First-principles data

OFR2 run on Ti3ZnGa3Ge2 [No. 189], at the lattice parameters of Sc3ZnGa3Ge2 finished: DOS near EF (about ±0.2 eV) = 0.806 states/eV per atom
TM run on Co2HfSi2 [No. 139], (100)-plane biaxial strain: +0.75% finished: DOS near EF (about ±0.2 eV) = 0.443 states/eV per atom, strain energy Es = 1.625 meV atom⁻¹, ⟨σ∥⟩ (tension positive) = 2.755 GPa
DFT (LDA) run on FeCoNi2 [No. 123], (001)-plane biaxial strain: -1% finished: DOS near EF (about ±0.2 eV) = 0.806 states/eV per atom, Fermi-surface average of vF = 3.159 10⁵ m/s, DOS spin polarization near EF = -32.45 %, maximum site-projected spin moment = 2.485 μ_B, strain energy Es = 2.500 meV atom⁻¹, ⟨σ∥⟩ (tension positive) = -4.029 GPa
HISS run on Pt3In [No. 65] finished: DOS near EF (about ±0.2 eV) = 0.336 states/eV per atom, Fermi-surface average of vF = 6.426 10⁵ m/s
optB86b-vdW run on Ba2AuIn3 [No. 8], (001)-plane biaxial strain: -1.5% finished: DOS near EF (about ±0.2 eV) = 0.669 states/eV per atom
DFT-HSE06 run on L1₂-ordered Pt3Ag, +1% [110] uniaxial strain (remark: doubtful) finished: DOS near EF (about ±0.2 eV) = 0.641 states/eV per atom
DFT (LDA) run on Pt3Al [Pm-3m], -3.6% biaxial strain in the (001) plane finished: DOS near EF (about ±0.2 eV) = 0.630 states/eV per atom, Fermi-surface average of vF = 3.999 10⁵ m/s, strain energy Es = 50.54 meV atom⁻¹, ⟨σ∥⟩ (tension positive) = -16.67 GPa
DFT-HSE06 run on MoTiSiC3 [No. 156] finished: DOS near EF (about ±0.2 eV) = 0.290 states/eV per atom
LDA (VWN) run on YAlSi [No. 187] finished: DOS near EF (about ±0.2 eV) = 0.176 states/eV per atom, Fermi-surface average of vF = 4.142 10⁵ m/s
DFT-r2SCAN run on Ir2CuNiAl4 [No. 21] finished: DOS near EF (about ±0.2 eV) = 0.337 states/eV per atom
rSCAN run on Hf2S (dihafnium sulfide) [No. 194] (remark: doubtful) finished: DOS near EF (about ±0.2 eV) = 0.424 states/eV per atom
DFT-HSE06 run on Hf2V3Cu [R-3m] finished: DOS near EF (about ±0.2 eV) = 0.817 states/eV per atom
DFT-PBEsol run on BaZnCu [P-6m2] finished: DOS near EF (about ±0.2 eV) = 0.630 states/eV per atom, Fermi-surface average of vF = 5.539 10⁵ m/s, Drude plasma energy ħω_p averaged over directions = 4.938 eV, free-carrier plasma energy in the ab plane = 5.313 eV, intraband plasma frequency ωp (E ∥ c) = 4.085 eV, (ρλ)_avg over directions = 13.31 10⁻¹⁶ Ω m²
MS2 run on ordered Ta0.5Nb0.5Al3 [No. 123], at the lattice parameters of TaNbW6 finished: DOS near EF (about ±0.2 eV) = 1.012 states/eV per atom
BLYP run on Sc2AgGa3 [No. 25], pressurized to 8 GPa finished: DOS near EF (about ±0.2 eV) = 0.579 states/eV per atom
DFT-HSE06 run on Pd2AgSn [No. 123] finished: DOS near EF (about ±0.2 eV) = 0.336 states/eV per atom